Q: What does DFT-LDA give for monoclinic CuRuTi2 in P2_1/m, #11?
A: The lowest optical-branch frequency at the BZ center (negative for an imaginary mode) is 96.74 cm⁻¹.

Q: What does PET-MAD-S 1.6 (machine-learned potential) give for orthorhombic Ru3C in Cmcm, #63 (under 6 GPa pressure)?
A: The atomic volume is 11.4 Å^3/atom.

Task: estimate the MACE-MPA-0 (machine-learned potential) result for orthorhombic Na3InO2 in Pmmm, #47.
Answer: E_f -1.04 eV atom⁻¹

Q: What does GW (G0W0@PBE) give for anatase TiO2 in I4_1/amd, #141 (under 12 GPa pressure)?
A: The calculated electronic band gap is 3.49 eV.
Experimentally, TiO2 (anatase, I41/amd) at ambient pressure has a band gap of 3.2 eV (bulk).

Task: estimate the rSCAN result for rhombohedral AlGaPSb in R3m, #160 (-1.5% equibiaxial strain in (0001)) (remark: doubtful).
Answer: density of states within about 0.2 eV of the Fermi energy 0.014 states/eV per atom

Q: What does optB86b-vdW give for CoCu2 in Fm-3m?
A: The magnetic moment per atom is 0.51 Bohr magnetons per atom.

Task: estimate the DFT (PBE) result for tetragonal TiZrMg2O6 in P4/mmm, #123.
Answer: lowest optical-branch frequency at the BZ center (negative for an imaginary mode) -301.8 cm⁻¹

Q: What does DFT (PBE) give for monoclinic Cu7InO4 in P2/m, #10 (+3% equibiaxial strain in (100)) (remark: doubtful: the gap is so narrow that the bands may be crossed or inverted)?
A: The calculated electronic band gap is 0.04 eV.

Task: estimate the DFT (PBEsol) result for BaCd4La in F-43m.
Answer: atomic volume 26.7 Å^3/atom

Task: estimate the PET-OMat-S (machine-learned potential) result for trigonal InGa2As2Bi in P3m1, #156 (remark: without LO-TO splitting).
Answer: top zone-centre optical mode 225 cm⁻¹

Q: What does DFT (PBEsol) give for tetragonal ZrHfO4 in P-4m2, #115 (-2% [001] uniaxial strain)?
A: The atomic volume is 10.8 Å^3/atom.

Task: estimate the r2SCAN+rVV10 result for rhombohedral CSi7 in R3, #146 (remark: doubtful: it includes the strain energy of another functional's geometry).
Answer: E_f 0.30 eV atom⁻¹